formula & system & method & remark & valence band edge of the top half of the slab, referenced to the vacuum level [eV] & E$_{CBM}$ − E$_{vac}$ for the slab's top half [eV] \\
\hline
rearranged form of fluorinated α-Al2O3(1-102), with terminal F and bridging F, after adsorbing 1.6 HF per nm² & 1.22 nm² supercell & r²SCAN+rVV10 & a rebuilt layer, which a real surface needn't reach & -8.84 & -2.61 \\